First-principles data

[PBE+D3(BJ)] SnHgSe2 [Cm, monoclinic], (001) plane strained biaxially by -0.5%: cell length a = 11.68 Å, b-axis lattice constant = 4.097 Å, lattice constant c = 4.685 Å, density = 7.523 g/cm3, average nearest-neighbor distance = 2.660 Å, d_min(Sn–first shell) = 2.621 Å